Simulation summary

Within r²SCAN+U, NaCuNiF6 (sodium copper nickel fluoride) (space group P21, no. 4) is found to have an E_form of -2.18 eV atom⁻¹.

Within r2SCAN, Cr3Re2C3 (chromium rhenium carbide) (space group P-6m2, no. 187) is found to have a cell volume per atom of 10.1 Å^3/atom.

Ca2Fe7O11 (calcium iron oxide) (space group P-1, no. 2) was studied in r²SCAN+U, where its computed VBM–CBM gap equals 0.40 eV.

Within PBE, Pb2BeF6 (lead beryllium fluoride) (space group C2, no. 5) is found to have a crystal density of 6.28 g/cm^3, an energy above the convex hull of competing phases of 21 meV atom⁻¹ and a cohesive energy of 4.48 eV atom⁻¹.

Lu2Pd2Pb intermetallic (space group P4/mbm, no. 127) was studied in r2SCAN, where its magnetization M equals 0.00 Bohr magnetons per atom.

LiNi3O4 (lithium nickel oxide) (space group Cmmm, no. 65) was studied in HSE06, where its Eg (HSE06) equals 1.42 eV.

Within r²SCAN+U, MnV2O7 (manganese vanadium oxide) (space group R-3m, no. 166) is found to have a magnetization M of 0.00 Bohr magnetons per atom.

Within PBE-1/2, CsRbAgAu intermetallic (space group F-43m, no. 216) is found to have a difference between the minimum direct gap and the fundamental gap in PBE-1/2 of 0.69 eV.